Simulation summary

Formula & Symmetry & Functional & Remark & Energy per atom referenced to the P4/nmm structure [meV per atom] \\
\hline
CoNi & #12 & RPA@PBEsol & doubtful: it includes the strain energy of another functional's geometry & 11.10 \\